DFT results

La3Co2NbO9 (space group P21/c), temperature: 300 by Boltzmann equation in r2SCAN+U => mean fractional phonon linewidth ⟨Γ/ω⟩ at T = 300 K from r²SCAN+U 3.1 %, κC/(κP + κC) at T = 300 K (r2SCAN+U phonon BTE) 25.00 %
NbCuGa2(211) surface (space group P4/mmm) by r²SCAN => work function 4.3 eV
CuZnO2 (space group P42/mmc), temperature: 300 by HSE => fractional four-phonon scattering rate Γ4/Γ_tot of heat-carrying phonons at 300 K from the HSE06 Boltzmann transport equation (BTE) 8.4 %, MFP below which phonons contribute 50% of κ_lat at 300 K (HSE06, BTE) 50.5 nm, increase in lattice thermal conductivity on isotopic purification at 300 K (HSE06) 5.8 %
FePdAs (space group P21/m) by r²SCAN => shear modulus 32 GPa, modulus of elasticity 89 GPa
K2LiTaSe2S2 (space group Fmm2) by r2SCAN+rVV10 => shear modulus 14 GPa, modulus of elasticity 34 GPa
Cd3Se2S (space group Cc) by strained cells' levels (r2SCAN, without spin-orbit coupling) => hole deformation potential 1.7 eV
B2 RhAl (space group Pm-3m) by GGA-PBEsol => electrical resistivity of a square nanowire 8 nm wide at 300 K (with SOC) 34.9 micro-ohm cm
Mg3Al2C2S2 (space group P-3m1) by r2SCAN+rVV10 => formation energy -0.8 eV per atom
ZnSiSb2 (space group I-42d) by r²SCAN => electronic dielectric permittivity εel (r2SCAN meta-GGA) 14.19
GaAlGeSiAs2 (space group P3m1) by an optimally tuned hybrid (PBE-based) => tuned short-range Fock exchange fraction α 26.5 %, spread of the Wannier function used for tuning 4.21 Å²
CaCuAl4As2 (space group R-3m) by r²SCAN => crystallographic density Dx 3.89 g/cm^3, ΔE vs. competing phases 127 meV/atom, cohesive energy of the solid 3.75 eV per atom, DOS at EF 0.29 per eV per atom
Cu7S3Cl4 (space group R3) by r²SCAN => K0 58 GPa